Computed values

DFT (r2SCAN) gives Fe₂Si in P-3m1 (under uniaxial strain of -1.6% in the [0001] direction) (remark: doubtful) a calculated E_g of 0.00 eV.